| compound | space group | system | method | DOS within ~0.4 eV of EF [states/eV per atom] |
|---|---|---|---|---|
| TiRuRhZn | P4mm | neutral point defect Zn_Ru, 32-atom simulation cell | r²SCAN | 0.403 |
| ScZrN | P3m1 | - | OFR2 | 0.740 |